Calculated properties

r2SCAN predicts that Bi4Pt3Rh (P2/m) has a density of states at the Fermi level of 0.44 per eV per atom.
r2SCAN gives Ni3La3Si2 (Pnma) a density of states at the Fermi level of 0.60 per eV per atom.
r2SCAN gives Ga3AuPt4Y2 (P-4m2) a density of states at the Fermi level of 0.39 per eV per atom.
r2SCAN gives Ir3InBa4O12 (C2/m) a density of states at the Fermi level of 0.29 per eV per atom.
r²SCAN+rVV10 gives SnBi2Ag3Te6 (C2/m) a density of states at the Fermi level of 0.18 per eV per atom.
r2SCAN predicts that Ga4Ir5Mg (P4/mmm) has a density of states at the Fermi level of 0.15 per eV per atom.
r2SCAN predicts that Ni3Y2 (Fdd2) has a density of states at the Fermi level of 0.65 per eV per atom.
r2SCAN gives BaSr6Ca3 (P-1) a density of states at the Fermi level of 0.99 per eV per atom.
r²SCAN+U predicts that RhMnSr2O6 (I4/m) has a density of states at the Fermi level of 0.38 per eV per atom.
r2SCAN gives Al4PdLaGe2 (R-3m) a density of states at the Fermi level of 0.20 per eV per atom.
r²SCAN+rVV10 predicts that Na4LiCe3Se8 (R-3m) has a density of states at the Fermi level of 0.89 per eV per atom.
r2SCAN predicts that TiNiSi-type CoMnGe has a density of states at the Fermi level of 0.16 per eV per atom.
r2SCAN gives ZnAm6Si2S14 (P3) a density of states at the Fermi level of 0.43 per eV per atom.
r2SCAN gives IrLa4 (Cmce) a density of states at the Fermi level of 0.99 per eV per atom.
r2SCAN gives Ga5CuMg4 (I4) a density of states at the Fermi level of 0.26 per eV per atom.
r2SCAN predicts that Nb2TaO6 (P42/mnm) has a density of states at the Fermi level of 0.24 per eV per atom.
r2SCAN gives Ba2GeN2 (Cmce) a density of states at the Fermi level of 0.073 per eV per atom.
r²SCAN+rVV10 predicts that CaLaSe2 (I41/amd) has a density of states at the Fermi level of 0.39 per eV per atom.
r2SCAN gives CuTiGeAs (P4/nmm) a density of states at the Fermi level of 0.21 per eV per atom.
r2SCAN predicts that α-PbO2 (Pbcn) has a density of states at the Fermi level of 0.024 per eV per atom.
r2SCAN gives ZrMgSc4 (C2/m) a density of states at the Fermi level of 1.04 per eV per atom.
r2SCAN predicts that Zn2Ir3La3 (Cmcm) has a density of states at the Fermi level of 0.54 per eV per atom.
r2SCAN predicts that ZnZr5Si3 (P63/mcm) has a density of states at the Fermi level of 0.75 per eV per atom.
r2SCAN predicts that Ca4Rh7Bi6 (Im-3m) has a density of states at the Fermi level of 0.36 per eV per atom.
r2SCAN gives In6PdRh5 (Cmmm) a density of states at the Fermi level of 0.54 per eV per atom.
r2SCAN predicts that Au3Sc4Y2C3 (C2/c) has a density of states at the Fermi level of 0.57 per eV per atom.
r²SCAN+rVV10 gives ZrYSb (I4/mmm) a density of states at the Fermi level of 0.93 per eV per atom.
r2SCAN predicts that Rh2Zn2Al7 (C2/m) has a density of states at the Fermi level of 0.22 per eV per atom.
r²SCAN+U gives Cr2CoLi2O6 (C2/m) a density of states at the Fermi level of 0.22 per eV per atom.
r2SCAN predicts that LaGe3 (R-3m) has a density of states at the Fermi level of 0.43 per eV per atom.
r2SCAN gives Zn3Sc (Pnma) a density of states at the Fermi level of 0.43 per eV per atom.
r²SCAN+rVV10 predicts that VTa2Te2Se4 (P3m1) has a density of states at the Fermi level of 0.32 per eV per atom.